Simulation summary

SrO in the rock-salt structure with Ba occupying 4 of the 16 Sr sites in the cell (single stress-free SQS cell, P1) was studied in r2SCAN+rVV10 (remark: not checked against measurements), where its share of O in the valence band edge equals 0.85, its share of Ba in the valence band edge equals 0.13, its share of Sr in the conduction band edge equals 0.74 and its share of Ba in the conduction band edge equals 0.24.

Within r2SCAN+rVV10, perovskite SrZrO3 with 1 Zr replaced by Mg and 2 Sr by La in a supercell of 8 formula units (most stable of the configurations tested, unstressed, P1 space group) (remark: not checked against measurements) is found to have a share of O in the valence band edge of 0.94, a share of Zr in the conduction band edge of 0.79, a share of La in the conduction band edge of 0.09, a share of O in the conduction band edge of 0.07 and a share of Sr in the conduction band edge of 0.05.